We ran r²SCAN+rVV10, for the best-conducting or the mean polarisation on HfGeS [P4/nmm] (remark: above a zero of ε1 at 1.18 eV that is too damped to count) and found that its energy of the lowest-lying plasmon mode for the most conducting or the mean polarization is 20.51 eV.
When lithium germanide (Li$_{7}$Ge$_{2}$) [Cmmm] is calculated with r²SCAN, for the best-conducting or the mean polarisation (remark: above a zero of ε1 at 0.84 eV that is too damped to count), the energy of the lowest-lying plasmon mode for the most conducting or the mean polarization is 12.67 eV.